activated complex for fluorine diffusion into the silicon-terminated (10-12) face of TaSi2, F areal density 1.0 × 10¹⁴ cm⁻², lowest-energy subsurface site no deeper than 2.15 Å ↔ lowest-energy site at 2.15–4.3 Å depth
functional: rev-vdW-DF2
remark: the saddle leads to a state with a displaced host atom
largest shift in a host atom's position: 0.93 Å
E_strain(host): 1.74 eV

transition state for O penetration into the Rh(110) surface, O areal density 1.6 × 10¹⁴ cm⁻², lowest-energy subsurface site no deeper than 2.15 Å ↔ lowest-energy site at 2.15–4.3 Å depth
functional: rev-vdW-DF2
largest shift in a host atom's position: 0.90 Å
E_strain(host): 2.52 eV

subsurface interstitial H under the Al/Sc-terminated Al3Sc(111) surface, the most weakly bound atom of an adsorbed layer of 10.3 H atoms/nm² (9 per cell), with the others left on the surface, most stable site 2.15 to 4.3 Å deep
functional: rev-vdW-DF2
magnitude of the largest host-atom displacement from all H in the simulation cell: 0.22 Å
total host strain energy E_strain from all H atoms in the cell: 0.56 eV

F incorporated interstitially just under the mixed Al–Ir termination of IrAl(110), 2.0 × 10¹⁴ F atoms/cm², most stable position down to a depth of 2.15 Å
functional: rev-vdW-DF2
remark: a whole plane shifted sideways, so it may depend on the slab's size
largest shift in a host atom's position: 0.61 Å
E_strain(host): 2.07 eV

subsurface interstitial O under the Ir(111) surface, 1.7 O atoms/nm², most stable site 2.15 to 4.3 Å deep
functional: rev-vdW-DF2
largest shift in a host atom's position: 0.50 Å
E_strain(host): 2.21 eV

transition state for H penetration into the Al(111) surface, H areal density 2.0 × 10¹⁴ cm⁻², lowest-energy subsurface site no deeper than 2.15 Å ↔ lowest-energy site at 2.15–4.3 Å depth
functional: rev-vdW-DF2
largest shift in a host atom's position: 0.16 Å
E_strain(host): 0.18 eV

interstitially dissolved hydrogen just under the stepped (321) face of molybdenum, weakest-bound H at 10.8 atoms/nm² (6/cell), most stable site at 2.15–4.3 Å depth, others still adsorbed
functional: rev-vdW-DF2
magnitude of the largest host-atom displacement from all H in the simulation cell: 0.16 Å
total host strain energy E_strain from all H atoms in the cell: 0.42 eV

surface-bound atomic fluorine on ruthenium (0001), F coverage 10.5 atoms/nm² (6 per cell), most weakly bound adatom at its most stable site, the rest staying adsorbed
functional: rev-vdW-DF2
magnitude of the largest host-atom displacement from all F in the simulation cell: 0.08 Å
total host strain energy E_strain from all F atoms in the cell: 0.18 eV

H incorporated interstitially just under the mixed Al–Ni termination of NiAl(110), weakest-bound H at 10.0 atoms/nm² (7/cell), most stable site at 2.15–4.3 Å depth, others still adsorbed
functional: rev-vdW-DF2
magnitude of the largest host-atom displacement from all H in the simulation cell: 0.20 Å
total host strain energy E_strain from all H atoms in the cell: 0.74 eV

interstitial H atom beneath the Cu(111) surface, weakest-bound H at 15.8 atoms/nm² (8/cell), most stable site at 2.15–4.3 Å depth, others still adsorbed
functional: rev-vdW-DF2
magnitude of the largest host-atom displacement from all H in the simulation cell: 0.23 Å
total host strain energy E_strain from all H atoms in the cell: 0.31 eV